According to PBEsol on HSE06 geometries, a Zr-on-La substitution (ZrLa) in A-type La2O3 (charge 0, spin 1/2, about Cs symmetry, nucleus: La with 7 O at 2.32 to 2.79 Å, 3.72 Å from the atom with the most spin) (remark: hardly checked against measurements for such a metal; this charge is never the stable one; the isotropic part lacks core polarization) has an isotropic ¹³⁹La hyperfine coupling a of 48.0 MHz and an axial ¹³⁹La hyperfine coupling b (A∥ = a + 2b) of -0.81 MHz.